Computed values

orthorhombic K₂TaNbO₆ (Amm2, orthorhombic) was studied in PBEsol, where its volume equals 12.7 A^3/atom.